We ran r2SCAN on a randomly substituted solid solution of Hf(Si0.25Ge0.75)2 [Cmcm] and found that its mixing enthalpy is 9.7 meV atom⁻¹, its enthalpic interaction parameter is 0.078 eV per shared site, its density is 9.59 g/cc and its deviation from Vegard's law, (V − V_Vegard)/V_Vegard is 0.1 %.
When a randomly substituted solid solution of Cu2CdSiSe1.5S2.5 [Pmn21] is calculated with r2SCAN, the mixing enthalpy is 6.5 meV atom⁻¹, the enthalpic interaction parameter is 0.055 eV per shared site, the density is 4.77 g/cc and the deviation from Vegard's law, (V − V_Vegard)/V_Vegard is -0.1 %.
We ran r2SCAN on a randomly substituted solid solution of MoIr0.5Rh0.5 [Pmma] and found that its mixing enthalpy is -3.6 meV atom⁻¹, its enthalpic interaction parameter is -0.029 eV per shared site, its density is 13.84 g/cc and its deviation from Vegard's law, (V − V_Vegard)/V_Vegard is 0.0 %.
When a randomly substituted solid solution of TaIr0.75Co2.25 [Pm-3m] is calculated with r2SCAN, the mixing enthalpy is 11.8 meV atom⁻¹, the enthalpic interaction parameter is 0.084 eV per shared site, the net spin magnetic moment per atom is 0.44 Bohr magnetons per atom, the density is 14.85 g/cc and the deviation from Vegard's law, (V − V_Vegard)/V_Vegard is 2.0 %.
We ran r2SCAN+rVV10 on a randomly substituted solid solution of Pt(Te0.24S0.76)2 [P-3m1] and found that its mixing enthalpy is 43.7 meV atom⁻¹, its enthalpic interaction parameter is 0.359 eV per shared site, its density is 7.97 g/cc and its deviation from Vegard's law, (V − V_Vegard)/V_Vegard is 5.4 %.
When a randomly substituted solid solution of Cu2GeTe2.267S0.733 [Imm2] is calculated with r2SCAN+rVV10, the mixing enthalpy is 28.7 meV atom⁻¹, the enthalpic interaction parameter is 0.310 eV per shared site, the density is 5.87 g/cc and the deviation from Vegard's law, (V − V_Vegard)/V_Vegard is 0.0 %.
We ran r2SCAN on a random alloy of Hf0.875Nb0.125O2 [P21/c] and found that its mixing enthalpy is 10.0 meV atom⁻¹, its enthalpic interaction parameter is 0.273 eV per shared site, its net spin magnetic moment per atom is 0.00 Bohr magnetons per atom, its density is 9.63 g/cc and its deviation from Vegard's law, (V − V_Vegard)/V_Vegard is 0.3 %.
We ran r2SCAN on a randomly substituted solid solution of Ca0.625Sr0.375SiO3 [P-1] and found that its mixing enthalpy is 3.3 meV atom⁻¹, its enthalpic interaction parameter is 0.071 eV per shared site, its density is 3.39 g/cc and its deviation from Vegard's law, (V − V_Vegard)/V_Vegard is 0.1 %.
We ran r2SCAN+rVV10 on a randomly substituted solid solution of Mo0.875Cr0.125Te2 [P63/mmc] and found that its mixing enthalpy is 15.7 meV atom⁻¹, its enthalpic interaction parameter is 0.430 eV per shared site, its density is 7.43 g/cc and its deviation from Vegard's law, (V − V_Vegard)/V_Vegard is 0.0 %.
When a randomly substituted solid solution of Cd0.938Ag0.062S [P63mc] is calculated with r2SCAN+rVV10, the mixing enthalpy is 13.9 meV atom⁻¹, the enthalpic interaction parameter is 0.475 eV per shared site, the net spin magnetic moment per atom is 0.02 Bohr magnetons per atom, the density is 4.81 g/cc and the deviation from Vegard's law, (V − V_Vegard)/V_Vegard is 0.2 %.
When a randomly substituted solid solution of Fe0.267Co0.733Ti2S4 [C2/m] is calculated with r2SCAN, the mixing enthalpy is 2.7 meV atom⁻¹, the enthalpic interaction parameter is 0.096 eV per shared site, the net spin magnetic moment per atom is 0.22 Bohr magnetons per atom, the density is 4.05 g/cc and the deviation from Vegard's law, (V − V_Vegard)/V_Vegard is 0.4 %.
When a random alloy of PdSi0.75Sn0.25 [Pnma] is calculated with r2SCAN, the mixing enthalpy is 41.1 meV atom⁻¹, the enthalpic interaction parameter is 0.439 eV per shared site, the density is 8.17 g/cc and the deviation from Vegard's law, (V − V_Vegard)/V_Vegard is 0.7 %.